Q: What does rev-vdW-DF2 give for the H-elimination step cyclo[C(CHCH)CCHCHCHCH]* → cyclo[C(CHCH)CCCHCHCH]* + H* on an Mo(321) slab?
A: The C–H distance in the transition state, breaking bond is 1.44 Å, the imaginary frequency of the transition state (magnitude, rigid slab) is 822 cm⁻¹, the Q_ads^TS (Bader, net) is -2.39 e and the change in forward activation energy on including zero-point energy is -0.11 eV.